Q: What does r2SCAN+D3(BJ)+SOC give for the (10-10) face of Rh2Au3Zn4 intermetallic (space group P-3m1) (7.4 Å film) (remark: doubtful)?
A: The average DOS within approximately ±0.2 eV of the Fermi level is 0.396 states/eV per atom.

Q: What does SOGGA give for Ru2PtNi (space group R3m)?
A: The average DOS within approximately ±0.2 eV of the Fermi level is 1.299 states/eV per atom and the Fermi velocity averaged over the Fermi surface is 3.572 10⁵ m/s.

Q: What does HSE06 give for the (001) face of MnPt3Cu intermetallic (space group Cmcm) (3.9 Å film) (remark: not the ground state)?
A: The average DOS within approximately ±0.2 eV of the Fermi level is 0.425 states/eV per atom, the spin polarization ratio near the Fermi energy is -6.62 % and the largest atomic spin magnetic moment is 4.527 μ_B.

Q: What does r2SCAN give for a (110) film of BaCaZn (about 11 Å thick, with La for the outermost Ba)?
A: The average DOS within approximately ±0.2 eV of the Fermi level is 1.043 states/eV per atom.

Q: What does HSE06 give for the (11-20) surface of Zn2InSb2 (space group P-3m1) (4.3 Å film)?
A: The average DOS within approximately ±0.2 eV of the Fermi level is 0.311 states/eV per atom.

Q: What does PBEsol give for the (110) face of Sc2HfIr3 intermetallic (space group P4/mmm) (4.4 Å film) (remark: doubtful)?
A: The average DOS within approximately ±0.2 eV of the Fermi level is 0.609 states/eV per atom.

Q: What does r2SCAN+rVV10 give for the (101) surface of La3Zn2 (space group I4/mmm) (7.3 Å film)?
A: The average DOS within approximately ±0.2 eV of the Fermi level is 0.925 states/eV per atom.

Task: estimate the HSE06 result for the (110) face of MoPt2Ag intermetallic (space group P4/mmm) (3.9 Å film) (remark: doubtful).
Answer: average DOS within approximately ±0.2 eV of the Fermi level 0.652 states/eV per atom

Task: estimate the HSE06 result for the (100) face of TaW intermetallic (space group P-1) (10.5 Å film).
Answer: average DOS within approximately ±0.2 eV of the Fermi level 0.751 states/eV per atom

Task: estimate the vdW-DF result for the (010) face of yttrium scandium phosphide YSc5P6 (space group C2/m) (5.6 Å film).
Answer: average DOS within approximately ±0.2 eV of the Fermi level 0.476 states/eV per atom

Task: estimate the r2SCAN result for a (110)-cut slab of EuIn4 intermetallic (about 9 Å thick, with Tl for the outermost In).
Answer: average DOS within approximately ±0.2 eV of the Fermi level 0.531 states/eV per atom and largest atomic spin magnetic moment 7.004 μ_B

Q: What does HSE06 give for the (100) face of BaPd2Ag4 intermetallic (space group I4/mmm) (7.0 Å film)?
A: The average DOS within approximately ±0.2 eV of the Fermi level is 0.157 states/eV per atom.

Task: estimate the PBEsol result for Ta3Pd intermetallic (space group Cmmm).
Answer: average DOS within approximately ±0.2 eV of the Fermi level 0.929 states/eV per atom, Fermi velocity averaged over the Fermi surface 4.151 10⁵ m/s, VRH shear modulus G 66.49 GPa, Hill Young's modulus E_H 180.7 GPa, isotropic Poisson ratio (VRH) 0.359 and longitudinal wave speed c_L in a polycrystal 4.338 km s⁻¹

Q: What does r2SCAN+rVV10 give for the (100) face of hafnium nickel zinc nitride Hf2NiZnN (space group P4/nmm) (13.6 Å film)?
A: The average DOS within approximately ±0.2 eV of the Fermi level is 0.427 states/eV per atom.

Task: estimate the PBEsol result for the (100) face of titanium tantalum nitride Ti4TaN4 (space group I4/m) (10.0 Å film).
Answer: average DOS within approximately ±0.2 eV of the Fermi level 0.559 states/eV per atom

Q: What does r2SCAN give for Ta6CrRu intermetallic (space group I4/mmm)?
A: The average DOS within approximately ±0.2 eV of the Fermi level is 0.609 states/eV per atom.